{"compound": "the reaction Co(tmeda)Cl2* → CoCl2* + tmeda* on Si-terminated CoSi2(111) precovered with 6.1 I per nm²", "system": "1.49 nm² cell, tmeda: tetramethylethylenediamine", "method": "rev-vdW-DF2", "remark": "this method missed its lab check on clean surfaces' barriers; the layer rearranges into a higher form than its reference, and a lower one may exist; the search may have missed a lower arrangement of the layer; getting through the layer probably has a higher barrier", "energy of the transition state relative to the gas-phase reactant [eV]": -0.14}
{"compound": "hydroxylated (-111) face of monoclinic-phase ZrO2 bearing 4.5 bridging OH groups per square nanometer", "system": "O atom (in C9H17N2O3Zr; bonded to 2 O) of the adsorbed product of the step O-Zr(C5H5)(NMe2)2* + O3 → O-Zr(C5H5)(NMe2)(NMeCH2-OOOH)* (earlier: ZrCp(NMe2)3 binds at O-H and loses NMe2 as HNMe2), at a coverage of 0.75/nm²", "method": "PBEsol ΔSCF on r²SCAN+rVV10 geometries", "remark": "not checked against measurements; the product may have lower forms; less sure, as electrons probably drifted into a level that the hole pulls down", "core-level O 1s binding-energy shift (relative to O bonded to 2 O in gaseous O3) [eV]": -7.92}
{"compound": "one Re atom on substrate-free monolayer 1H-MoSe2 with an isolated O_Se point defect in the top Se sublayer", "system": "landing site when arriving from above, periodic 81-atom sheet", "method": "r²SCAN+rVV10", "highest filled level relative to the vacuum (on the atom's side) [eV]": -4.96, "lowest empty level relative to the vacuum (on the atom's side) [eV]": -4.27}
{"compound": "conversion of SiF(SiH3)3 and S(O)2(OH)(OOH) to SiF(SiH3)2(OSiH3) and H2SO4 in an aqueous medium", "system": "1 mol dm⁻³ in pure water, undissociated forms, no explicit solvent", "method": "ωB97M-V/SMD//B3LYP-D4", "remark": "checked against only a few measurements", "Gibbs energy of reaction at 25 °C [kJ/mol]": -540.0, "electronic energy of reaction [kJ/mol]": -545.1}